Calculations on an isolated 1.16 nm thick (100) slab of Ir (iridium) (Fm-3m) (slab of 6 atomic layers, ordered F adlayer (6.7 atoms/nm²) on the top surface, 300 K, transport along [001]) with r2SCAN (remark: not checked against measurements) yield a G_ball/W of 19.0 G₀/nm, a ballistic Landauer conductance per cross-sectional area G/A of 1.27 ×10¹⁵ S/m², an area-normalized ballistic conductance relative to bulk of 0.630, a conductivity ratio σ/σ_bulk assuming equal, constant relaxation times of 0.409 and a ballistic conductance relative to the clean film along the same crystal direction of 0.736.

With HSE06 on r²SCAN+rVV10 geometries, we obtain for Pbca-Hf0.5Zr0.5O2 (antipolar orthorhombic polymorph) (0% biaxial strain relative to the polar phase's (111) plane, lowest-energy orientation for this phase, one Hf16Zr16O64 SQS cell) (remark: not checked against measurements) a calculated band gap E_g of 5.7 eV.

With LC-ωPBE-D3(BJ)/SMD//B3LYP-D4, we obtain for the wet-etch step in which aqueous H2PO4⁻ breaks the Ta-O bond of the Ta2O5 cluster model TaO(OH)2-OTaO(OH)2 (extra explicit waters: 3, etchant: 1 M, path: new group binds to the metal first) (remark: this method missed its lab check; the change with temperature is unreliable; rough, as its top isn't a saddle; the metal has fewer neighbors than in many solids, so may react far more easily than its film; the metal may hold too few waters; ωB97M-V's barriers on metals are below measured ones; forms with a further bridge, which can be much lower, were left out) a log10 of the Eyring rate constant per bond (s⁻¹) at 80 °C and 1 M etchant of 4.5 and a log10 of the Eyring rate constant per bond (s⁻¹) at 160 °C and 1 M etchant of 5.9.

Calculations on an isolated pair of neutral Ca and Ni atoms (lowest electronic state found, relative to the separate atoms) with scalar-relativistic CCSD(T) (remark: not checked against measurements) yield an interaction energy at a separation of 1.8 Å of -0.187 eV and an interaction energy at a separation of 2 Å of -0.711 eV.

With HSE06, we obtain for a Ni-on-Si substitution in 4H-silicon carbide (4H polytype, charge +1, spin 1/2, on the hexagonal site of Si, about Cs symmetry, nucleus: C with 4 Si at 1.88 to 1.89 Å, 4.75 Å from the atom with the most spin) a smallest-magnitude principal component of the carbon-13 HFC tensor of 6.21 MHz, an intermediate-magnitude principal value of the ¹³C hyperfine tensor of 6.24 MHz, a principal ¹³C hyperfine coupling constant of largest magnitude of 12.8 MHz and a core-polarization contribution to the ¹³C isotropic hyperfine coupling constant of -2.03 MHz.

Calculations on gaseous ZrCl2(Me-amd) (name: dichloro(N,N'-dimethylacetamidinato)zirconium) with ωB97M-V//ωB97X-D3(BJ) (remark: not checked against measurements) yield an adiabatic ionisation energy of 5.88 eV.

Calculations on a hafnium–oxygen divacancy (V_{Hf}–V_{O}) in ferroelectric orthorhombic hafnium oxide (charge -1, spin 1/2, on the O site with 3 Hf at a mean 2.10 Å, about C1 symmetry, nucleus: Hf with 7 O at 2.08 to 2.23 Å, 2.08 Å from the atom with the most spin) with r²SCAN on HSE06 geometries (remark: this charge is never the stable one; the electron may be partly the host's own) yield a site spin magnetisation (Voronoi-cell integration) of -0.006 electrons.

Calculations on wurtzite-structure AlN containing 8.33 at.% strontium and 8.33 at.% zirconium relative to total cations (σ = 0, monodomain, single SQS configuration, Al40Sr4Zr4N48) with r²SCAN+rVV10 yield a clamped-ion piezoelectric coefficient e33 of -0.51 C/m2, an internal-strain contribution to the piezoelectric constant e33 of 1.99 C/m2 and a clamped-ion C33 of 415 GPa.